* Al in Fm-3m, free-standing 0.71 nm thick (110) film, 5 atomic layers: RPBE on rescaled r²SCAN geometries density of states at the Fermi level 0.325 states/(eV atom)
* TiC in Fm-3m, cubic, randomly distributed substitutional O on C sites, 5.8 per 100 lattice sites, or 12% of the C sites: LDA on PBEsol geometries density of states at the Fermi level 0.22 states/(eV atom)